Calculated properties

LAK with a full core hole on r2SCAN geometries run on amorphous InGaZnO4, O atom (neighbours In at 2.13 Å (which has 5 O), Ga at 2.17 Å (5 O), In at 2.21 Å (5 O), In at 2.25 Å (6 O); 2.35 Å from the defect) at an O vacancy (charge +2; the missing O was bonded to 3 In and 1 Zn; nearest metals In at 2.2 Å, In at 2.4 Å, Zn at 2.5 Å, In at 2.5 Å and Zn at 3.1 Å), 1 eV broadening, energy scale calibrated to ZnO's measured peak (remark: not checked against measurements; a learned potential made the glass) finished: peak cross-section of the O K-edge absorption (1st of 2 peaks) = 0.99 Mb, peak cross-section of the O K-edge absorption (2nd of 2 peaks) = 0.74 Mb